First-principles data

intermetallic CoIr2Cu3Al3 (Fmm2, No. 42) by PBEsol -> volume 12.5 Å³/atom